Calculated properties

PBEsol gives Ge2SnTiO6 (P4/mmm) an effective mass of electrons of 0.28 mₑ.
LDA gives rhombohedral MnSnCl₆ (R3) (remark: doubtful) an effective mass of electrons of 1.07 mₑ.
PBEsol+D3 gives rhombohedral Ba₃AsPO₈ (R3m) an effective mass of electrons of 0.50 mₑ.
r2SCAN predicts that Al3As2Sb (Cm) (+1% biaxial strain in the (001) plane) has an effective mass of electrons of 0.35 mₑ.
vdW-DF2 predicts that tetragonal Sc₂TaVO₈ (I4̄) has an effective mass of electrons of 3.25 mₑ.
PBE predicts that orthorhombic MgZr₂O₅ (Cmcm) ((001)-plane biaxial strain: +1.5%) has an effective mass of electrons of 1.69 mₑ.
r²SCAN+D3(BJ) gives trigonal Bi₅SbSe₂Te₇ (P3m1) (remark: doubtful: the gap is so narrow that the bands may be inverted) an effective mass of electrons of 0.30 mₑ.
TPSS predicts that hexagonal Ge₃Hf₃N₈ (P6̄) ((0001)-plane biaxial strain: -3%) has an effective mass of electrons of 0.30 mₑ.